| Compound | Case | Functional | Nearest-neighbor Ru-Al distance (charge state +2) [Å] | Nearest-neighbor Ru-Al distance (charge state +1) [Å] | Nearest-neighbor Ru-Al distance (charge state 0) [Å] |
|---|---|---|---|---|---|
| B3 AlP | Ru interstitial defect (Ruᵢ) | r²SCAN | 2.51 | 2.48 | 2.46 |